Calculations on a neutral S monovacancy in orthorhombic In3AsS2 [Immm, No. 71] with r2SCAN meta-GGA yield a vacancy-induced Δμ_tot of 0.00 μB.

Calculations on a neutral C vacancy in HfTi3C4 [R-3m] with r2SCAN meta-GGA yield a vacancy-induced Δμ_tot of 0.00 μB.

With r2SCAN meta-GGA, we obtain for a neutral In monovacancy in normal spinel MgIn2S4 a vacancy-induced Δμ_tot of 1 μB.

With r2SCAN meta-GGA, we obtain for a neutral Te vacancy in KBiGeTe3 [P3m1] a vacancy-induced Δμ_tot of 0.00 μB.

With r2SCAN meta-GGA, we obtain for a neutral N monovacancy in cubic MgHf3N4 (magnesium hafnium nitride) [Pm-3m, No. 221] a vacancy-induced Δμ_tot of 0.00 μB.

With r2SCAN meta-GGA, we obtain for a neutral Al vacancy in Ba3Al2P4 [Pnma] a vacancy-induced Δμ_tot of 1 μB.

Calculations on a neutral Ti monovacancy in rhombohedral Ti5Si (titanium silicide) [R32, No. 155] with r2SCAN meta-GGA yield a vacancy-induced Δμ_tot of 3.17 μB.

With r2SCAN meta-GGA, we obtain for a neutral O monovacancy in trigonal YGaTeO6 [P-31c, No. 163] a vacancy-induced Δμ_tot of 0.00 μB.